Simulation summary

- Ba2AlGe2 (space group Ibam), species: Ge: DFT (r2SCAN) energy released by reaction with elemental solid Ge 0.62 eV per Ge atom, first-step mass gain due to Ge uptake 8.1 %